Simulation summary

diamond cubic Si (space group Fd-3m), interstitial Mo, charge +1, spin 1/2, about C3v symmetry by HSE06 hybrid DFT (remark: sensitive to the k-mesh) => net spin magnetization summed over all Mo sites 0.47 electrons, net spin magnetization summed over all Si sites 0.53 electrons